Formula & Space group & Case & Functional & Remark & Result \\
\hline
Ca2MnI6 & - & neutral Mn-on-Ca antisite in a sheet, 36-atom cell & HSE06 & - & electron affinity 2.90 eV \\
MgCa$_{2}$O$_{3}$ & Immm & - & evGW0@r²SCAN & - & theoretical band gap 6.50 eV \\
Al$_{2}$InLa$_{9}$ & P4/mmm & yttrium atom occupying a lanthanum lattice site (site 3 of 4), 1 in 18 & AM05 & - & substitution energy 0.07 eV \\
HCoO2 & R-3m & neutral H vacancy, 64-atom cell & PBEsol & doubtful: the cell's symmetry or starting geometry may have kept it from a lower structure & largest spin moment on one atom 0.097 μB \\
(110)-oriented wolframite-type ferrous molybdate surface & P2/c & d$_{slab}$ = 10.7 Å & PBEsol & - & surface energy 1.22 J/m2 \\
Rb$_{2}$PoCl$_{6}$ (101) & I4/m & 11.9 Å film & HSE06 & - & ionization energy 7.46 eV \\
PdPt$_{6}$V & P4/mmm & neutral oxygen in an interstitial position, 32-atom cell & PBEsol & - & density of states within about 0.4 eV of the Fermi level 1.036 states/eV per atom \\
InAlN2 & Pm & C substituting for N (site 2 of 8), 12.5% C & r2SCAN & - & lattice constant a 7.953 Å; lattice constant b 3.261 Å; lattice constant c 8.017 Å; mean distance from the doped site to its 4 nearest neighbours 2.123 Å; change in volume per atom 1.171 % \\
PtIr$_{2}$Fe & - & slab cut parallel to the (100) plane, about 8 Å thick & LDA & - & net magnetic moment 0.84 μB/atom \\
VTe$_{5}$ & - & bromine atom occupying a tellurium lattice site (6-fold site) in a sheet, 1 in 30 & r2SCAN & - & lattice constant a 3.901 Å; lattice constant b 13.79 Å; height between the outermost atoms 4.953 Å; mean distance from the doped site to its 6 nearest neighbours 3.091 Å; change in area per atom 0.281 % \\
Ga$_{4}$Ti$_{2}$Ca & I4/mmm & - & LDA & - & density of states within about 0.4 eV of the Fermi level 0.781 states/eV per atom \\
KIO$_{3}$ & R3 & sulfur atom occupying an oxygen lattice site (site 2 of 4), 1 in 24 & r2SCAN & - & lattice constant a 12.77 Å; lattice constant c 7.976 Å; mean distance from the doped site to its nearest neighbour 2.296 Å; change in volume per atom 4.167 % \\
Pd5CuIn4 & P4/mmm & (110) surface, 4.5 Å film & PBEsol & - & density of states within about 0.2 eV of the Fermi level 0.522 states/eV per atom \\
MgCdO2 & Pmmn & - & MS0 & - & theoretical band gap 1.49 eV \\
Sn$_{3}$In & I4/mmm & germanium atom occupying an indium lattice site, 1 in 8 & r2SCAN & doubtful & density of states within about 0.4 eV of the Fermi level 0.460 states/eV per atom \\
Ga3Al3P4As2 & Pm & - & HSE06 & - & theoretical widest gap near the Fermi level 2.103 eV; theoretical gap between filled and empty levels 2.103 eV \\
PdPtSeS$_{3}$ & Cm & - & HSE06+D3(BJ) & - & theoretical band gap 0.82 eV \\
TbIr2B2 & Fddd & - & SCAN+rVV10 & - & density of states within about 0.2 eV of the Fermi level 0.632 states/eV per atom; spin polarisation near the Fermi level -30.20 %; largest spin moment on one atom 5.830 μB \\
Hf$_{8}$Si (100) & I4/mmm & 13.9 Å film & HSE06 & doubtful: it includes the strain energy of another functional's geometry & surface energy 1.99 J/m2 \\
Ga$_{9}$La$_{3}$Mg$_{2}$ & C2/m & neutral magnesium interstitial, 28-atom cell & r2SCAN & - & largest shift of a host atom 2.117 Å \\
wolframite-type MoNiO$_{4}$ & P2/c & - & PBEsol & not the ground state & lattice constant a 4.507 Å; lattice constant b 5.611 Å; lattice constant c 4.853 Å; density 5.917 g/cm³; mean distance to the nearest neighbour 1.866 Å; β of the conventional cell 90.70 ° \\
AlZr$_{2}$Si$_{2}$ & - & slab cut parallel to the (100) plane, about 8 Å thick (on the ordered crystal's own axes) & PBEsol & - & lattice constant a 5.586 Å; lattice constant b 7.846 Å; mean distance to the nearest neighbour 2.582 Å; height between the outermost atoms 6.207 Å \\
Al$_{3}$Rh$_{2}$Ru & P4/mmm & neutral boron in an interstitial position, 24-atom cell & TM & - & density of states within about 0.4 eV of the Fermi level 0.248 states/eV per atom \\
Li$_{2}$CsH$_{3}$O$_{3}$ & P2$_{1}$/m & phosphorus atom occupying an oxygen lattice site (site 2 of 3), 16.7% P & GW (G₀W₀@r²SCAN) & - & theoretical gap between filled and empty levels 2.837 eV \\
MoO$_{3}$-II & - & gold atom occupying a molybdenum lattice site, 1 in 8 & LDA & - & theoretical gap between filled and empty levels 0.000 eV \\
orthorhombic CdSnSCl2 & Cmcm & - & HSE06 & - & theoretical smallest direct gap 3.346 eV; hole mass (harmonic mean over directions) 1.548 m_e \\
Ni$_{5}$FeP & P4/mmm & cobalt atom occupying an iron lattice site, 1 in 4 & r²SCAN+rVV10 & doubtful: it includes the strain energy of another functional's geometry & substitution energy 0.54 eV \\
Ti2MoGe2 & P4/mbm & - & SOGGA & doubtful: it includes the strain energy of another functional's geometry & formation energy -0.66 eV/atom \\
PdPtSc$_{2}$ & Fm-3m & - & HSE06 & - & theoretical band gap 0.00 eV \\
Y$_{3}$PO$_{3}$ & P-1 & nitrogen atom occupying an oxygen lattice site (site 3 of 3), 1 in 12 & LDA & - & theoretical widest gap near the Fermi level 1.205 eV; theoretical gap between filled and empty levels 0.000 eV \\
ZrZn$_{2}$F$_{8}$ & C2/m & - & HSE06 & - & volume 13.1 Å³/atom \\
PtSi$_{4}$P$_{4}$ & P1 & - & LDA & - & formation energy -0.30 eV/atom \\